Calculated properties

| Crystal | Case | Method | Remark | Result |
|---|---|---|---|---|
| amorphous GeS2 | reaction Ge-S + H2S → Ge-SH + H-S of one molecule with one Ge-S bond, at one 2.21 Å bond picked as typical, with the attacked Ge bonded to 4 S, and the leaving S to 2 Ge at an angle of 98° to the bond | r2SCAN on r2SCAN+rVV10 geometries | barely checked against measurements; a learned potential made the glass; probably about 0.2 eV too low, to judge by coupled cluster on molecules | relative TS energy ΔE_TS (w.r.t. the gas-phase reactant and guest-free glass) 1.68 eV; energy barrier relative to the most stable pre-reaction complex at the bond 1.03 eV |
| amorphous In-Ga-Zn oxide (In:Ga:Zn = 1:3:6) | Zn atom (bonded to 4 O; 1.91 Å from the defect) at an O vacancy with one H 3.6 Å away (charge -1; as H on metal; the missing O was bonded to 4 Zn; the metals nearest to the vacant site are Zn at 1.6 Å, In at 1.6 Å, Zn at 1.9 Å, Zn at 3.3 Å and Zn at 3.5 Å) | r2SCAN | such values missed their lab check; a learned potential made the glass; metals trap two of the electrons, and in HSE06 such forms are almost never as stable as charge +1; the sign means little, as η is near 1 | ⁶⁷Zn NMR quadrupolar coupling parameter C_Q -20.3 MHz; asymmetry parameter of the nuclear quadrupole interaction 0.95 |
| a Si dangling bond (backed by three O) near the interface of nitrided SiO2 on Si0.75Ge0.25(110) strained to Si | 6.1 Å into the amorphous SiO2 from interface 1, total charge 0, reaction: Si• + HF → Si-F + H | HSE06 + transition-state theory with a kT/h prefactor | one path at one site in one model; the released atom ends up bonded, not free; not checked against measurements | log10 of the ZPE-corrected reverse rate constant in s⁻¹ at 125 °C -19.2; log10 of the ZPE-corrected reverse rate constant in s⁻¹ at 400 °C -5.8 |
| α-cristobalite SiO2(101) with a single-silanol density of 4.9 nm⁻² | reaction O-SiH3* + tBuOH → O-SiH2(OtBu)* + H2 (co-reactant's ligand exchange; following O-H* + SiH3(NiPr2) → O-SiH3* + HNiPr2; the grafted Si is bonded to one O of the surface), calculated in a cell of 1.63 square nanometers | transition-state theory on r2SCAN+rVV10 | this method missed its lab check on barriers; a higher saddle may lie on the way | common logarithm of the rate coefficient in s⁻¹ for reaction from the adsorbed state at T = 100 °C -7.4; common logarithm of the rate coefficient in s⁻¹ for reaction from the adsorbed state at T = 200 °C -3.5; common logarithm of the rate coefficient in s⁻¹ for reaction from the adsorbed state at T = 300 °C -1.0; common logarithm of the rate coefficient in s⁻¹ for reaction from the adsorbed state at T = 400 °C 0.8 |
| bare rutile SnO2(110) | ordered monolayer of the sulfonic acid C18H38O3S (R-SO3H → RSO3* + H*, R = octadecyl, H* on a surface anion) | optB88-vdW on rev-vdW-DF2 geometries | not checked against measurements; sensitive to the slab's thickness; a small difference, which magnifies errors | ΔE per added molecule (2.33 → 3.11 molecules/nm², ΔE < 0 favorable) -4.1 eV |
| amorphous 1:4:1 indium-gallium-zinc oxide | O atom (of a hydroxyl; neighbours Ga at 1.94 Å (which has 4 O), Zn at 2.04 Å (4 O); H at 0.970 Å; 0.97 Å from the defect) at interstitial H (charge +1; as a hydroxyl; nearest metals Ga at 2.5 Å, Zn at 2.5 Å, In at 3.0 Å, Ga at 3.4 Å and In at 3.4 Å), smeared by 1 eV, energy axis anchored to the peak position measured for ZnO | r2SCAN with half a core hole | not checked against measurements; a learned potential made the glass | O K-edge XAS peak cross-section (1st of 2 peaks) 1.41 Mb; X-ray absorption cross-section σ at the 2nd of 2 O K-edge peaks 1.00 Mb |
| bare Ge(100), with buckled dimers (p(2×2)) | one impact of a neutral 25 eV Ar atom, incident along the normal, aimed at a point 0.1 Å from the highest Ge atom, on a line that passes 0.10 Å from Ge at the top and 1.87 Å from Ge 1.6 Å below the top, slab at 0 K | r2SCAN molecular dynamics | the slab is thin for this impact; one trajectory, not a mean | max. Ar depth relative to the highest host atom (positive below, negative above) -1.26 angstrom |
| initially clean Ru(0001) with 5.3 O atoms added per nm² | recoil ejection of O from the surface, O recoil perpendicular to and away from the surface, outermost site, 3 O–Ru surface bonds, cell area 0.76 nm², 0 K | r2SCAN molecular dynamics | this method missed its lab check on differences between elements' cohesive energies | minimum recoil energy for ejection 5.51 eV; recoil-threshold to frozen-atom-removal energy ratio 1.03 |